Calculated properties

According to HSE06, Al3 P2 Sb1 [P-4m2] has a theoretical Eg of 1.24 eV.